formula	symmetry	method	energy of formation [eV/atom]	lab value
RbVCl6	F-43m, #216	r2SCAN+rVV10	-1.5	-
Sr2Ca2Pd	P4/mmm	r²SCAN	-0.3	-
marcasite-type FeP2	-	PBEsol	-0.7	formation enthalpy = -46 kcal/mol (298 K)
Li3Al2	R-3m, #166	r²SCAN	-0.2	-
Na2CuP	Cmcm, #63	r²SCAN	-0.5	-
WMo4Te4Se6	Cm, #8	r²SCAN	-0.5	-
Ba2ZnSb2	Ibam, #72	r2SCAN+rVV10	-1.1	-
Y(CO3)(OH)	Fdd2, #43	r²SCAN	-2.3	-
Na2AlO2	R-3m, #166	PBEsol	-2.0	-
CaTl2In	P4/mmm, #123	r²SCAN	-0.3	-
NaSnAs	P63mc	r²SCAN	-0.4	-
Rb2Mg(CO3)2	R-3m	r²SCAN	-2.0	-
Li4Ni3FeO8	R-3m, #166	r2SCAN+U	-1.6	-
SrPbS2	R-3m, #166	r²SCAN	-1.6	-
NH3F	R-3m, #166	r2SCAN+D3	-0.9	-
SrIr2B2	Fddd, #70	r²SCAN	-0.7	-